Simulation summary

Within PET-OMAD-S (machine-learned potential), chalcopyrite zinc silicon nitride (-0.5% biaxial strain in the (001) plane) is found to have a volume of 10.2 Å³ per atom. Within r²SCAN, GaAl₃Sb₂As₂ [Pmm2, no. 25] is found to have a volume of 26.0 Å³ per atom.